compound & space group & case & theory & remark & result \\
\hline
ordered Ta$_{0.25}$Nb$_{0.75}$C & No. 65 & (001) biaxial strain, ε = +1% & GGA-PBE & - & DOS near E$_{F}$ (about ±0.2 eV) 0.357 states/eV per atom; strain energy 4.405 meV per atom; average in-plane stress (tensile positive) 6.208 GPa \\
SnSb$_{2}$Se$_{2}$Te$_{2}$ & No. 166 & (0001) biaxial strain, ε = -0.8% & GGA-PBEsol & - & DOS near E$_{F}$ (about ±0.2 eV) 0.225 states/eV per atom; strain energy 0.545 meV per atom; average in-plane stress (tensile positive) -0.445 GPa \\
C$_{3}$Si & No. 156 & - & GGA-PBEsol & - & lowest zone-centre optic mode frequency (negative when imaginary) 318.3 cm^-1; mean clamped-ion dielectric constant 7.329; direction-averaged n(0) 2.707 \\
Ga3PAsBi & Imm2 & - & TPSS & doubtful: it includes the strain energy of another functional's geometry & formation energy -0.14 eV atom⁻¹ \\
SiWO$_{5}$ & No. 6 & (001) biaxial strain, ε = +1% & GGA-PBEsol & - & lattice parameter a 5.054 Å; unit-cell edge length b 3.291 Å; length of lattice vector c 6.256 Å; mass per unit volume 5.034 g cm⁻³; nearest-neighbor distance averaged over all atoms 1.742 Å; minimum first-shell distance around O 1.663 Å \\
PtIrSi$_{2}$ & No. 6 & - & SCAN & - & calculated band gap 0.00 eV \\
příbramite (copper antimony diselenide) & No. 62 & - & r2SCAN meta-GGA & - & lattice parameter a 6.392 Å; unit-cell edge length b 3.993 Å; length of lattice vector c 15.05 Å; mass per unit volume 5.936 g cm⁻³; nearest-neighbor distance averaged over all atoms 2.451 Å; minimum first-shell distance around Cu 2.396 Å \\
anti-CdCl2-type cesium oxide & No. 166 & +2% biaxial strain in (0001), no Poisson relaxation & GGA-PBEsol & - & nearest-neighbor distance averaged over all atoms 2.845 Å; minimum first-shell distance around O 2.845 Å; distance from O to its farthest first-shell neighbor 2.845 Å \\
Sr$_{2}$PbTi$_{3}$O$_{9}$ & No. 123 & pressurized to 4 GPa & GGA-PBE & - & CBM effective mass 0.61 m₀ \\
CrTiVN3 & P-3m1 & - & GGA-PBEsol & - & total magnetic moment per atom 0.31 μB/atom \\
SrPbTi$_{2}$O$_{6}$ & No. 123 & [001] axis strained uniaxially by -2% & PET-MAD-S 1.6 (machine-learned potential) & - & average volume per atom 11.9 Å³ per atom \\
Sr$_{2}$ScMnO$_{5}$F & No. 47 & lattice parameters set to Sr$_{2}$GaMnO$_{5}$F values & GGA-PBEsol & - & total magnetic moment per atom 0.30 μB/atom \\
TaVN$_{2}$ & No. 187 & (0001) biaxial strain, ε = +2% & PET-OMAD-S (machine-learned potential) & - & strain energy 15.28 meV per atom; average in-plane stress (tensile positive) 12.44 GPa \\
Hf$_{2}$ZrS$_{2}$Se$_{4}$ & - & two-dimensional (2D) nanosheet, in-plane strain: +2%, biaxial & GGA-PBE & - & strain energy 8.110 meV per atom; average in-plane stress σ$_{2D}$ (+ tensile, − compressive) 1.542 N/m \\
ordered Ge$_{0.25}$Si$_{0.75}$ & No. 156 & (10-10) biaxial strain, ε = +1% & Tersoff (force field) & - & average volume per atom 20.9 Å³ per atom \\
ordered Hf$_{0.5}$Ti$_{0.5}$GeSi & No. 5 & [001] axis strained uniaxially by +0.8% & GGA-PBE & - & calculated band gap 0.00 eV \\
ordered Ge$_{0.375}$Si$_{0.625}$ & No. 6 & [100] axis strained uniaxially by -0.8% & Tersoff (force field) & - & average volume per atom 20.9 Å³ per atom \\
Cu$_{2}$PbO$_{2}$ & No. 15 & - & SCAN & doubtful: it includes the strain energy of another functional's geometry & formation energy -0.79 eV atom⁻¹ \\
Pb$_{2}$TiSnO$_{6}$ & No. 107 & - & GGA-PBEsol & - & calculated band gap 2.43 eV \\
CrMnO$_{3}$ & No. 148 & - & MACE-MPA-0 (machine-learned potential) & - & lowest zone-centre optic mode frequency (negative when imaginary) 101.9 cm^-1 \\
ordered AgGa$_{0.5}$Al$_{0.5}$S$_{2}$ & No. 82 & (001) biaxial strain, ε = +1.6% & GGA-PBEsol & - & calculated band gap 1.36 eV \\
Pb2ScTaO6 & Amm2 & - & SevenNet-l3i5+D3(BJ) (machine-learned potential) & - & average volume per atom 13.9 Å³ per atom \\
MnZnCo$_{4}$S$_{8}$ & No. 216 & - & GGA-PBE & - & calculated band gap 0.22 eV \\
Sc$_{2}$TaVO$_{8}$ & No. 82 & +3% biaxial strain in (001), no Poisson relaxation & r2SCAN meta-GGA & doubtful & CBM effective mass 3.77 m₀ \\